Calculated properties

At the LDA level, CaAg5AlGa (Cmcm) shows a density of states N(E) averaged over approximately E_F ± 0.4 eV of 0.323 states/eV per atom.
According to r2SCAN, Mg3RhO6 (R-3) (remark: doubtful: a missing or small moment may come from starting with too little spin, or none) has a density of states N(E) averaged over approximately E_F ± 0.4 eV of 0.633 states/eV per atom.
At the LDA level, Ta5S8 (C2/m) (+2.4% (100) biaxial strain) shows a density of states N(E) averaged over approximately E_F ± 0.4 eV of 0.412 states/eV per atom.
At the r2SCAN level, Ca3Ni8Cd (R3m) (pressure: 5 GPa) shows a density of states N(E) averaged over approximately E_F ± 0.4 eV of 0.825 states/eV per atom.